Compound  Symmetry  System  Theory  Remark  Result
Al1 Lu1 Zn1  #74  -  LDA  -  ΔE<sub>f</sub> -0.44 eV/atom
C5 Si3 Ti2  #156  -  r2SCAN  -  ΔE<sub>f</sub> -0.30 eV/atom
Ba2GeO4  I4/mmm  -1% uniaxial strain along [001]  rigid-ion Morse (force field)  -  E(ε) − E(0) 0.693 meV/atom; axial stress under uniaxial loading (tensile positive) -1.530 GPa
C4 Cr1 Hf1 Si2  #156  using the HfMoSi<sub>2</sub>C<sub>4</sub> cell parameters  PBEsol+DMFT  -  maximum dynamically screened moment of a d shell in the paramagnetic state 1.472 Bohr magnetons; largest instantaneous d-shell magnetic moment 2.300 Bohr magnetons
ordered Mg<sub>0.25</sub>Cd<sub>0.25</sub>Zn<sub>0.5</sub>Te  #38  -  r2SCAN  -  calculated direct band gap 1.670 eV
O4 Os1  #121  at 2 gigapascals  DD-r2SCANH  -  calculated direct band gap 6.278 eV
Co1 Ru1 W6  #200  -  HISS  -  calculated bandgap energy 0.00 eV
Lu2TaNbSe8  P2  -  r2SCAN  -  direction-averaged hole mass m<sub>h</sub> (harmonic mean) 0.327 mₑ; maximum phonon frequency at Γ (simulation cell) 277.4 cm⁻¹
Cl6 Ge1 Sr1  #225  -  HSE06  -  ΔE<sub>f</sub> -1.37 eV/atom
ordered In<sub>0.75</sub>Ga<sub>0.25</sub>S  #160  -  rVV10  -  direction-averaged hole mass m<sub>h</sub> (harmonic mean) 0.160 mₑ; Hill shear modulus 16.74 GPa; isotropic Young's modulus in the Voigt–Reuss–Hill (VRH) scheme 42.72 GPa; elastic stiffness coefficient c<sub>11</sub> 77.38 GPa; elastic stiffness coefficient c<sub>12</sub> 25.32 GPa
Cd1 Cu2 Ge1 S2 Te2  #42  -  PBEsol  without LO-TO splitting  highest Γ-point phonon frequency 306 cm⁻¹
C1 Ge2 Mg3 N6  #12  -  PBEsol  -  ε<sub>∞</sub> (isotropic average) 5.479; long-wavelength refractive index n<sub>∞</sub> averaged over polarisation directions 2.341